When NiAuIn [Imma] (+1% uniaxial strain along [010]) is calculated with r2SCAN meta-GGA, the lowest optical phonon frequency at Γ (imaginary shown as negative) is 20.32 cm⁻¹. We ran r2SCAN meta-GGA on Sn3Ge3Si2 [P3m1] and found that its lowest optical phonon frequency at Γ (imaginary shown as negative) is 40.42 cm⁻¹. We ran r2SCAN meta-GGA on Mg$_3$Te$_2$Se [Immm, orthorhombic] and found that its lowest optical phonon frequency at Γ (imaginary shown as negative) is 48.31 cm⁻¹. We ran r2SCAN meta-GGA on hexagonal InFeO$_3$ (under 9 GPa) (remark: not the ground state) and found that its lowest optical phonon frequency at Γ (imaginary shown as negative) is 80.10 cm⁻¹. We ran r2SCAN meta-GGA on Y4Ti4Ga3Ge [I4mm] (on the lattice of Y4Ti4Si3Ge) and found that its lowest optical phonon frequency at Γ (imaginary shown as negative) is 99.46 cm⁻¹. We ran PET-OMat-S (machine-learned potential) on InGaAl3N5 [No. 44] and found that its lowest optical phonon frequency at Γ (imaginary shown as negative) is 107.1 cm⁻¹. When BaSr$_2$S$_3$ [Immm, orthorhombic] is calculated with PET-OMAD-S (machine-learned potential), the lowest optical phonon frequency at Γ (imaginary shown as negative) is -88.63 cm⁻¹. When AgBS2 [C2/c] (-3% biaxial strain in the (001) plane) is calculated with DFT-LDA, the lowest optical phonon frequency at Γ (imaginary shown as negative) is 23.81 cm⁻¹. We ran HSE06 hybrid DFT on Ti$_6$Al$_2$O [P-3m1, trigonal] and found that its lowest optical phonon frequency at Γ (imaginary shown as negative) is 128.4 cm⁻¹. We ran PET-OMat-S (machine-learned potential) on GdTaO$_4$ [P2/c, monoclinic] (+2% biaxial strain in (001), no Poisson relaxation) and found that its lowest optical phonon frequency at Γ (imaginary shown as negative) is 81.38 cm⁻¹. When CuZn2GaTe4 [I-42m] is calculated with DFT (PBEsol), the lowest optical phonon frequency at Γ (imaginary shown as negative) is 54.42 cm⁻¹, the average lattice thermal conductivity at 300 K is 12.73 W/(m K), the κ$_L$ (⊥ c, 300 K) is 12.74 W/(m K), the lattice thermal conductivity κ$_L$ along c at 300 K is 12.73 W/(m K) and the isotropic average of the lattice thermal conductivity tensor at 300 K in the absence of isotopic disorder is 13.09 W/(m K). When K$_2$BaCdBiSb [I2$_1$2$_1$2$_1$, orthorhombic] is calculated with r2SCAN meta-GGA, the lowest optical phonon frequency at Γ (imaginary shown as negative) is 20.67 cm⁻¹. We ran DFT (PBEsol) on Al$_5$PAs$_4$ [R3m, rhombohedral] and found that its lowest optical phonon frequency at Γ (imaginary shown as negative) is 51.83 cm⁻¹, its average lattice thermal conductivity at 300 K is 47.19 W/(m K), its κ$_L$ (⊥ c, 300 K) is 52.72 W/(m K), its isotropic average of the lattice thermal conductivity tensor at 300 K in the absence of isotopic disorder is 47.19 W/(m K) and its long-wavelength refractive index n$_∞$ averaged over polarisation directions is 3.041. We ran HSE06 hybrid DFT on OsPdBi [F-43m, cubic] and found that its lowest optical phonon frequency at Γ (imaginary shown as negative) is 152.8 cm⁻¹. When Ti$_6$Ga$_2$O [Fm-3m, cubic] is calculated with DFT-LDA, the lowest optical phonon frequency at Γ (imaginary shown as negative) is 156.0 cm⁻¹. When BeAg2PbS4 [I-4] is calculated with DFT (PBEsol), the lowest optical phonon frequency at Γ (imaginary shown as negative) is 35.54 cm⁻¹. When K$_3$LuBrCl$_5$ [P1, triclinic] (constrained to the Rb$_3$LuBrCl$_5$ lattice) is calculated with r2SCAN meta-GGA, the lowest optical phonon frequency at Γ (imaginary shown as negative) is 41.63 cm⁻¹, the ε$_∞$ (isotropic average) is 2.338 and the long-wavelength refractive index n$_∞$ averaged over polarisation directions is 1.529. We ran r2SCAN meta-GGA on MgCa2F6 [P-31m] (+3% uniaxial strain along [0001], other dimensions held) and found that its lowest optical phonon frequency at Γ (imaginary shown as negative) is -54.40 cm⁻¹, its ε$_∞$ (isotropic average) is 2.057, its long-wavelength refractive index n$_∞$ averaged over polarisation directions is 1.434 and its double refraction (n$_e$ − n$_o$) is -0.037. When La$_2$PdCu [P4/mmm, tetragonal] is calculated with r2SCAN meta-GGA, the lowest optical phonon frequency at Γ (imaginary shown as negative) is 47.47 cm⁻¹. We ran r2SCAN meta-GGA on BaCaLi2P2 [P-3m1] and found that its lowest optical phonon frequency at Γ (imaginary shown as negative) is 82.88 cm⁻¹, its average lattice thermal conductivity at 300 K is 1.605 W/(m K), its κ$_L$ (⊥ c, 300 K) is 1.901 W/(m K), its lattice thermal conductivity κ$_L$ along c at 300 K is 1.014 W/(m K) and its isotropic average of the lattice thermal conductivity tensor at 300 K in the absence of isotopic disorder is 1.619 W/(m K). When Ti$_4$BN$_3$ [Pm-3m, cubic] is calculated with PET-OMAD-S (machine-learned potential), the lowest optical phonon frequency at Γ (imaginary shown as negative) is 244.6 cm⁻¹. When SnSi$_9$ [I-4, tetragonal] is calculated with PET-OMAD-S (machine-learned potential), the lowest optical phonon frequency at Γ (imaginary shown as negative) is 111.7 cm⁻¹, the average lattice thermal conductivity at 300 K is 22.79 W/(m K), the κ$_L$ (⊥ c, 300 K) is 23.34 W/(m K), the lattice thermal conductivity κ$_L$ along c at 300 K is 21.71 W/(m K) and the isotropic average of the lattice thermal conductivity tensor at 300 K in the absence of isotopic disorder is 23.94 W/(m K). When CsLaS$_2$ [P6$_3$/mmc, hexagonal] is calculated with r2SCAN meta-GGA, the lowest optical phonon frequency at Γ (imaginary shown as negative) is 36.01 cm⁻¹. We ran r2SCAN meta-GGA on CaInSiH [P3m1, trigonal] (constrained to the CaInGeH lattice) and found that its lowest optical phonon frequency at Γ (imaginary shown as negative) is 117.0 cm⁻¹.